| formula | symmetry | case | theory | result |
|---|---|---|---|---|
| LuRhSn | P31m | neutral Lu vacancy, 27-atom cell | BEEF-vdW | density of states within about 0.4 eV of the Fermi energy 0.574 states/eV per atom |
| BaRhBiO6 (11-20) surface | P312, no. 149 | 10.8 Å thick layer | DFT-HSE06 | largest on-site spin moment 0.614 μB; calculated minimum vertical band gap 1.387 eV |